crystal & space group & theory & ρ$_{calc}$ [g cm⁻³] & ⟨d$_{NN}$⟩ [Å] & cell parameter a [Å] & unit cell dimension c [Å] & Rh-site bond length averaged over the 12 nearest neighbours [Å] \\
\hline
RhCu$_{2}$ & No. 139 & GGA-PBE & 9.939 & 2.583 & 2.655 & 10.90 & 2.647 \\